DFT results

According to DFT-r2SCAN, CuAuO2 (No. 194) has a theoretical density of 10.37 g/cm3, a cohesion energy of 3.74 eV/atom and a DOS(E_F) of 0.299 per eV per atom.
At the DFT-r2SCAN level, LiScPtZn (No. 216) shows a theoretical density of 8.26 g/cm3, a signed distance to the hull of all other phases (positive above) of 34 meV/atom, a cohesion energy of 3.92 eV/atom and a DOS(E_F) of 0.89 per eV per atom.
According to DFT-HSE06, SrLaMnO4 (No. 107) has a HSE06 band gap of 0.11 eV.
According to r2SCAN+rVV10, NaCaV2Se4 (No. 10) (element: Na) has a calculated E_g (Na fully extracted) of 0.50 eV.